Calculated properties

PBEsol predicts that CoPtNi intermetallic (#44) (+2% biaxial strain in the (001) plane) has a DOS near E_F (about ±0.2 eV) of 1.048 states/eV per atom, a Fermi velocity averaged over the Fermi surface of 3.002 10⁵ m/s, a degree of spin polarisation around E_F of -65.28 % and a largest atomic spin magnetic moment of 1.898 μB.
TPSS predicts that Ti3Nb2VN6 (titanium niobium vanadium nitride) (#38) (remark: doubtful: it includes the strain energy of another functional's geometry) has a ΔE_f of -1.4 eV per atom.
r²SCAN predicts that cubic double perovskite MgSr2TeO6 (Fm-3m) has a lattice parameter along the a axis of 7.922 Å, a mass density of 5.653 g/cm3 and a ⟨d_NN⟩ of 2.104 Å.
PBEsol predicts that PtPdSi2 (Pmn21) has a distance from platinum to the furthest atom in its first coordination sphere of 2.890 Å.
PBEsol predicts that LaYAl2O6 (lanthanum yttrium aluminum oxide) (#155) (+2.4% uniaxial strain along [11-20]) has a mean long-wavelength refractive index of 2.124.
LDA gives InBNAs (#160) a DOS near E_F (about ±0.2 eV) of 0.031 states/eV per atom.
r²SCAN predicts that NiPt5Ge3Si (#38) has a DOS near E_F (about ±0.2 eV) of 0.392 states/eV per atom.
GFN1-xTB (tight binding) gives ordered Si0.5Ge0.5 (#51) an average volume per atom of 23 A^3/atom.
PBE predicts that Sn2GeSi (P3m1) (at 4.5 GPa) has a volume change of -7.221 %.
PET-MAD-S 1.6 (machine-learned potential) predicts that ordered Hf0.25Zr0.75O2 (#121) (+2.25% biaxial strain in the (001) plane, other dimensions held) has an energy difference ΔE with respect to the unstrained lattice of 20.26 meV atom⁻¹ and a half-trace of the in-plane stress tensor (compression negative) of 12.25 GPa.
LDA predicts that ZnNaHCl2 (#47) (at 20 GPa) has a CBM effective mass of 0.64 m₀.
r²SCAN predicts that Cu2In3Sn (Amm2) has a distance from tin to the furthest atom in its first coordination sphere of 3.320 Å.